Calculated properties

Mg2SnCdSe4 (C2/m), on the lattice of Mg2SnZnSe4 | r2SCAN | avg. NN distance rNN 2.746 Å | average of the 6 shortest interatomic distances from the Cd site 2.835 Å
Ag2GeS3 (Cmc21, #36), -3.6% uniaxial strain along [010], other dimensions held | HSE06 | avg. NN distance rNN 2.291 Å | shortest center-to-vertex distance in the Ag coordination polyhedron 2.505 Å | d_max from Ag to its first coordination shell 2.562 Å
Sc2Sb2STe5, isolated sheet | PBEsol | avg. NN distance rNN 2.755 Å | thickness between the outermost atoms 6.996 Å | cell parameter a 4.022 Å | b 7.280 Å | average of the 6 shortest interatomic distances from the Sc site 2.841 Å
NiAuAl4 (P3m1), on the lattice of NiCuAl4 | r2SCAN | avg. NN distance rNN 2.561 Å | average of the 12 shortest interatomic distances from the Au site 2.751 Å
Zn2Mg2PbSeTe4 (Cm, #8), on the lattice of HgMg2Zn2SeTe4 | r2SCAN | avg. NN distance rNN 2.675 Å | average of the 4 shortest interatomic distances from the Pb site 3.120 Å
Mo3C2 (molybdenum carbide) (P4/mbm, #127), on the lattice of Mo3B2 | r2SCAN | avg. NN distance rNN 2.230 Å | d_avg (C site to first-shell neighbours) 2.226 Å
intermetallic Rh3PtCu4 (P2/m, #10), on the lattice of Co3PtCu4 | r2SCAN | avg. NN distance rNN 2.495 Å | average of the 12 shortest interatomic distances from the Rh site 2.586 Å
Al3Ti9C2N (P-3m1, #164), -3.6% biaxial strain in the (10-10) plane, other dimensions held | r2SCAN | avg. NN distance rNN 2.181 Å | shortest center-to-vertex distance in the N coordination polyhedron 2.001 Å | d_max from N to its first coordination shell 2.044 Å
CaLaRu4Ge4 (calcium lanthanum ruthenium germanide) (P4/mmm, #123), on the lattice of CaLaCo4Ge4 | PBEsol | avg. NN distance rNN 2.515 Å | average of the 4 shortest interatomic distances from the Ru site 2.378 Å
PtCu3Al6 (P3m1), +2.4% biaxial strain in the (0001) plane, other dimensions held | r2SCAN | avg. NN distance rNN 2.480 Å | shortest center-to-vertex distance in the Al coordination polyhedron 2.428 Å | d_max from Al to its first coordination shell 3.118 Å
intermetallic Ta2Ir5Co (Amm2, #38), +1% biaxial strain in the (001) plane, other dimensions held | r2SCAN | avg. NN distance rNN 2.700 Å | shortest center-to-vertex distance in the Co coordination polyhedron 2.693 Å | d_max from Co to its first coordination shell 2.814 Å
intermetallic Mg5NiIn (P4/mmm, #123), +1.5% biaxial strain in the (001) plane, other dimensions held | r2SCAN | avg. NN distance rNN 2.802 Å | shortest center-to-vertex distance in the In coordination polyhedron 3.107 Å | d_max from In to its first coordination shell 3.210 Å
NaFeH3 (P63/mmc), spins 90° spiral | PBEsol | avg. NN distance rNN 1.854 Å
Zn2Cd6Se5Te3 (P3m1, #156), +2.25% shear strain between [0001] and [1-100] | HSE06 | avg. NN distance rNN 2.632 Å | shortest center-to-vertex distance in the Se coordination polyhedron 2.469 Å | d_max from Se to its first coordination shell 2.675 Å
In3Al3P2N3Sb (Pmm2, #25), +1% biaxial strain in the (100) plane, other dimensions held | r2SCAN | avg. NN distance rNN 2.163 Å | shortest center-to-vertex distance in the Sb coordination polyhedron 2.579 Å | d_max from Sb to its first coordination shell 2.725 Å
V2SiGe (Pmc21, #26), on the lattice of Ti2SiGe | PBEsol | avg. NN distance rNN 2.527 Å | average of the 7 shortest interatomic distances from the V site 2.630 Å